## bare Mo(110) slab, full inhibitor layer of phenol (bound by phenol → C6H5O* + ½ H2), supercell area 1.54 nm², surface density 2.6 molecules per nm²
rev-vdW-DF2//r2SCAN+rVV10 results
remark: r2SCAN+rVV10 missed its lab check on layers' densities and losses
mean reaction energy, ΔE_rxn, per molecule: -3.10 eV
re-adsorption reaction energy of the least strongly bound molecule: -2.71 eV

## bare Ru(0001), full inhibitor layer of butyltrihydroxysilane (bound by Si(nBu)(OH)3 → SiC4H11O3* + ½ H2), 1.57 nm² cell, 5.1 molecules per nm²
r2SCAN+rVV10 results
remark: this method missed its lab check on layers' densities and losses
mean reaction energy, ΔE_rxn, per molecule: -2.27 eV
re-adsorption reaction energy of the least strongly bound molecule: -2.10 eV

## amorphous HfO2 surface with an OH density of 6.7 nm⁻², full inhibitor layer of imidazole (bound by imidazole + OH* → C3H3N2* + H2O), supercell area 1.19 nm², surface density 3.3 molecules per nm²
HSE06-D3(BJ)//r2SCAN+rVV10 results
remark: r2SCAN+rVV10 missed its lab check on layers' densities and losses; one patch of a glass that a learned potential made; the full layer is unfavourable at 200 °C and 100 Pa
mean reaction energy, ΔE_rxn, per molecule: 0.15 eV
re-adsorption reaction energy of the least strongly bound molecule: 0.41 eV

## amorphous Si3N4 with 4.3 NH2 and 4.3 NH per 100 Å² of surface, full inhibitor layer of methanesulfonic acid (bound by MeSO3H + NH2* → CH3SO3* + NH3), supercell area 1.16 nm², surface density 3.4 molecules per nm²
r2SCAN+rVV10 results
remark: this method missed its lab check on layers' densities and losses; one patch of a glass that a learned potential made; the slab has a lower form
mean reaction energy, ΔE_rxn, per molecule: -0.96 eV
re-adsorption reaction energy of the least strongly bound molecule: -0.85 eV

## bare W(110) slab, full inhibitor layer of iodoethane (bound by EtI → C2H4* + I* + ½ H2), supercell area 1.48 nm², surface density 2.7 molecules per nm²
rev-vdW-DF2//r2SCAN+rVV10 results
remark: r2SCAN+rVV10 missed its lab check on layers' densities and losses; the first product reacted further
mean reaction energy, ΔE_rxn, per molecule: -2.81 eV
re-adsorption reaction energy of the least strongly bound molecule: -2.44 eV

## amorphous TiO2 surface with an OH density of 4.1 nm⁻², full inhibitor layer of acetylacetone (enol) (bound by Hacac + OH* → C5H7O2* + H2O), supercell area 1.46 nm², surface density 2.0 molecules per nm²
optB88-vdW//r2SCAN+rVV10 results
remark: r2SCAN+rVV10 missed its lab check on layers' densities and losses; one patch of a glass that a learned potential made; sensitive to the site
mean reaction energy, ΔE_rxn, per molecule: -0.65 eV
re-adsorption reaction energy of the least strongly bound molecule: -0.17 eV

## hydroxylated rutile SnO2(110), with 4.7 terminal OH and 4.7 bridging OH per nm², full inhibitor layer of (dimethylamino)trimethylsilane (bound by SiMe3(NMe2) + H* → SiC3H9* + C2H7N), supercell area 1.29 nm², surface density 2.3 molecules per nm²
rev-vdW-DF2//r2SCAN+rVV10 results
remark: r2SCAN+rVV10 missed its lab check on layers' densities and losses; this layer may not form
mean reaction energy, ΔE_rxn, per molecule: -0.76 eV
re-adsorption reaction energy of the least strongly bound molecule: -0.83 eV

## amorphous Al2O3 with 7.2 OH per nm², full inhibitor layer of methoxytrimethylsilane (bound by SiMe3(OMe) + H* → SiC3H9* + CH4O), 1.11 nm² cell, 2.7 molecules per nm²
rev-vdW-DF2//r2SCAN+rVV10 results
remark: r2SCAN+rVV10 missed its lab check on layers' densities and losses; one patch of a glass that a learned potential made; sensitive to the site; the slab has a lower form; this layer may not form
mean reaction energy, ΔE_rxn, per molecule: -0.43 eV
re-adsorption reaction energy of the least strongly bound molecule: -0.43 eV

## amorphous Si2N2O with surface coverages of 1.7 nm⁻² for NH2, 3.4 nm⁻² for OH and 3.4 nm⁻² for NH, full inhibitor layer of butanethiol (bound by BuSH + NH2* → C4H9S* + NH3), supercell area 1.18 nm², surface density 1.7 molecules per nm²
optB88-vdW//r2SCAN+rVV10 results
remark: r2SCAN+rVV10 missed its lab check on layers' densities and losses; another form might fill its gaps; one patch of a glass that a learned potential made; the slab has a lower form; this layer may not form
mean reaction energy, ΔE_rxn, per molecule: -0.38 eV
re-adsorption reaction energy of the least strongly bound molecule: -0.35 eV

## amorphous SiO2 surface with an OH density of 4.1 nm⁻², full inhibitor layer of benzoic acid (bound by PhCOOH + OH* → C7H5O2* + H2O), supercell area 1.45 nm², surface density 3.4 molecules per nm²
HSE06-D3(BJ)//r2SCAN+rVV10 results
remark: r2SCAN+rVV10 missed its lab check on layers' densities and losses; one patch of a glass that a learned potential made; the slab has a lower form
mean reaction energy, ΔE_rxn, per molecule: -0.11 eV
re-adsorption reaction energy of the least strongly bound molecule: 0.03 eV

## Si(100)-(2×1) with two H per dimer, one on each dimer atom, full inhibitor layer of butylphosphonic acid (bound by BuPO3H2 + H* → PC4H10O3* + H2), supercell area 1.18 nm², surface density 5.1 molecules per nm²
rev-vdW-DF2//r2SCAN+rVV10 results
remark: r2SCAN+rVV10 missed its lab check on layers' densities and losses; this layer may not form
mean reaction energy, ΔE_rxn, per molecule: -1.42 eV
re-adsorption reaction energy of the least strongly bound molecule: -0.93 eV

## bare Ir(111) slab, full inhibitor layer of aniline (bound by aniline → aniline*), supercell area 1.59 nm², surface density 1.3 molecules per nm²
r2SCAN+rVV10 results
remark: this method missed its lab check on layers' densities and losses; one more molecule would fit
mean reaction energy, ΔE_rxn, per molecule: -2.71 eV
re-adsorption reaction energy of the least strongly bound molecule: -2.44 eV

## bare Cu(111), full inhibitor layer of tris(dimethylamino)(methyl)silane (bound by SiMe(NMe2)3 → SiC7H20N3* + ½ H2), 1.48 nm² cell, 2.0 molecules per nm²
rev-vdW-DF2//r2SCAN+rVV10 results
remark: r2SCAN+rVV10 missed its lab check on layers' densities and losses; the full layer is unfavourable at 200 °C and 100 Pa; this layer may not form
mean reaction energy, ΔE_rxn, per molecule: 0.00 eV
re-adsorption reaction energy of the least strongly bound molecule: 0.05 eV

## bare TiN(100), full inhibitor layer of CF3COOH (bound by CF3COOH → C2O2F3* + ½ H2), 1.78 nm² cell, 5.6 molecules per nm²
r2SCAN+rVV10 results
remark: this method missed its lab check on layers' densities and losses
mean reaction energy, ΔE_rxn, per molecule: -2.62 eV
re-adsorption reaction energy of the least strongly bound molecule: -2.41 eV

## hydroxylated m-ZrO2(-111), bridging OH coverage 4.5 nm⁻², full inhibitor layer of trimethoxy(propyl)silane (bound by Si(nPr)(OMe)3 + H* → SiC5H13O2* + CH4O), supercell area 1.33 nm², surface density 2.3 molecules per nm²
HSE06-D3(BJ)//r2SCAN+rVV10 results
remark: r2SCAN+rVV10 missed its lab check on layers' densities and losses; sensitive to the site
mean reaction energy, ΔE_rxn, per molecule: -2.09 eV
re-adsorption reaction energy of the least strongly bound molecule: -2.07 eV

## bare Co(0001) slab, full inhibitor layer of butylphosphonic acid (bound by BuPO3H2 → PC4H10O3* + ½ H2), supercell area 1.47 nm², surface density 5.4 molecules per nm²
optB88-vdW//r2SCAN+rVV10 results
remark: r2SCAN+rVV10 missed its lab check on layers' densities and losses
mean reaction energy, ΔE_rxn, per molecule: -1.99 eV
re-adsorption reaction energy of the least strongly bound molecule: -1.92 eV

## hydroxylated (0001) surface of wurtzite ZnO with 5.6 bridging OH groups per nm², full inhibitor layer of butanethiol (bound by BuSH + OH* → C4H9S* + H2O), supercell area 1.44 nm², surface density 5.5 molecules per nm²
HSE06-D3(BJ)//r2SCAN+rVV10 results
remark: r2SCAN+rVV10 missed its lab check on layers' densities and losses
mean reaction energy, ΔE_rxn, per molecule: -1.05 eV
re-adsorption reaction energy of the least strongly bound molecule: -1.01 eV

## amorphous Ta2O5 surface with an OH density of 4.7 nm⁻², full inhibitor layer of butanethiol (bound by BuSH + OH* → C4H9S* + H2O), supercell area 1.27 nm², surface density 3.1 molecules per nm²
r2SCAN+rVV10 results
remark: this method missed its lab check on layers' densities and losses; one patch of a glass that a learned potential made; the full layer is unfavourable at 200 °C and 100 Pa; the slab has a lower form
mean reaction energy, ΔE_rxn, per molecule: -0.02 eV
re-adsorption reaction energy of the least strongly bound molecule: -0.07 eV